DFT results

* reduced-density amorphous InGaZnO4 (ρ = 5.24 g cm⁻³), O atom (bonded to 3 In; 3.62 Å from the defect) at interstitial H (charge -1; as H on metal; nearest metals In at 1.9 Å, In at 2.1 Å, Ga at 3.1 Å, Ga at 3.1 Å and Zn at 3.4 Å): HSE06 on r2SCAN geometries (remark: such values missed their lab check; a learned potential made the glass; usually not the lowest form at this charge) ¹⁷O quadrupolar coupling constant C_Q 5.46 MHz
* amorphous In-Ga-Zn oxide (In:Ga:Zn = 2:1:1), O atom (bonded to 2 In and 1 Ga; 2.61 Å from the defect) at an O vacancy (charge +2; the missing O was bonded to 2 In and 2 Zn; nearest metals Zn at 1.8 Å, Zn at 2.1 Å, In at 2.3 Å, In at 2.7 Å and Ga at 3.3 Å): LAK on r2SCAN geometries (remark: such values missed their lab check; a learned potential made the glass; includes a lasting rearrangement of the glass) ¹⁷O quadrupolar coupling constant C_Q 5.50 MHz